Q: What does PBEsol ΔSCF on r2SCAN+rVV10 geometries give for a surface Ir atom (bonded to 9 Ir, and to W of the adsorbate; 0.2 Å above the adsorbate-free surface's top heavy atom; one of 2 alike) beside the adsorbed product of the step WCl4* → WCl3* + Cl* (earlier: WCl5 dissociates at its bond to Cl) on bare Ir(111) (coverage 0.98 per nm²) (remark: its lab check passed, but had no case like this; the product may have lower forms)?
A: The core-level Ir 4f7/2 binding energy (from the Fermi level, calibrated to one measured line) is 60.66 eV and the core-level Ir 4f7/2 binding-energy shift (relative to the substrate's own line) is -0.15 eV.